Within HSE, the (11-20) surface of Cu6InSn in P-6m2 (5.4 Å film) (remark: doubtful: it includes the strain energy of another functional's geometry) is found to have a surface energy of 1.02 J/m². The (100) surface of tetragonal Pd7ScGe2 in I4/mmm (6.0 Å slab) was studied in HSE (remark: doubtful: it includes the strain energy of another functional's geometry), where its surface energy equals 1.39 J/m². Within r²SCAN, the (101) surface of tetragonal Mo4Ta5Hf in P4/mmm (9.5 Å slab) is found to have a surface energy of 3.01 J/m². Within HSE, the (001) surface of tetragonal Co4HfGe6 in I-42m (4.3 Å slab) (remark: doubtful: it includes the strain energy of another functional's geometry) is found to have a surface energy of 1.68 J/m². The (10-10) surface of h-RuScSi (17.8 Å slab) was studied in r²SCAN, where its surface energy equals 2.32 J/m². Within PET-MAD-S 1.6 (machine-learned potential), the (100) surface of monoclinic Al2PdPt8 in C2/m (13.3 Å slab) is found to have a surface energy of 2.07 J/m². Within r2SCAN+rVV10, the (11-20) surface of trigonal CdTlSbBr6 in P312 (7.1 Å slab) is found to have a surface energy of 0.16 J/m². Within GGA-PBEsol, the (100) surface of tetragonal FeRuLaP2 in I-4m2 (3.9 Å slab) is found to have a surface energy of 1.82 J/m². The (100) surface of TaIr2Cu in I4/mmm (7.9 Å film) was studied in mBEEF (remark: doubtful: it includes the strain energy of another functional's geometry), where its surface energy equals 2.94 J/m². The (100) surface of tetragonal RuThSi3 in I4mm (4.2 Å slab) was studied in HSE (remark: doubtful: it includes the strain energy of another functional's geometry), where its surface energy equals 1.66 J/m². Within rMS-RPBEl, the (001) surface of tetragonal CoHf2N2 in I4/mmm (5.8 Å slab) (remark: doubtful: it includes the strain energy of another functional's geometry) is found to have a surface energy of 1.13 J/m². The (311) surface of cubic SmH2 in Fm-3m (8.2 Å slab) was studied in GGA-PBEsol, where its surface energy equals 1.27 J/m². The (11-20) surface of Mg2STe in R3m (10.6 Å film) was studied in HSE, where its surface energy equals 0.33 J/m². Within r²SCAN, the (010) surface of orthorhombic ZnNi2Sc2 in Immm (5.1 Å slab) is found to have a surface energy of 1.86 J/m². The (100) surface of tetragonal PtRh2Ru in I-4m2 (9.5 Å slab) was studied in GGA-PBEsol, where its surface energy equals 2.88 J/m². The (010) surface of orthorhombic WVGeSi3 in Amm2 (6.8 Å slab) was studied in GGA-PBEsol, where its surface energy equals 2.25 J/m². Within MACE-MPA-0 (machine-learned potential), the (110) surface of tetragonal InRh5Ta4 in P4/mmm (6.1 Å slab) is found to have a surface energy of 2.05 J/m². Within r²SCAN, the (100) surface of tetragonal Co2YGe2 in I4/mmm (7.8 Å slab) is found to have a surface energy of 1.95 J/m². Within GGA-PBEsol, the (101) surface of tetragonal Ni3Fe2Mn in P4/mmm (7.2 Å slab) (remark: doubtful) is found to have a surface energy of 2.81 J/m². The (100) surface of tetragonal Zn2CdSSe2 in I-4m2 (10.0 Å slab) was studied in SCAN+rVV10 (remark: doubtful: it includes the strain energy of another functional's geometry), where its surface energy equals 0.51 J/m². Within GGA-PBEsol, the (001) surface of monoclinic SnLa2BaO6 in P21/c (17.4 Å slab) is found to have a surface energy of 1.12 J/m². The (101) surface of tetragonal Cu7Ag3 in P4/mmm (11.2 Å slab) was studied in LDA (remark: doubtful: it includes the strain energy of another functional's geometry), where its surface energy equals 1.71 J/m². The (001) surface of monoclinic PtY2Si in P21/m (21.9 Å slab) was studied in r2SCAN+SOC (remark: doubtful: it includes the strain energy of another functional's geometry), where its surface energy equals 1.31 J/m². Within MACE-MPA-0 (machine-learned potential), the (010) surface of CuBiO2 in C2/m (9.0 Å film) is found to have a surface energy of 0.25 J/m².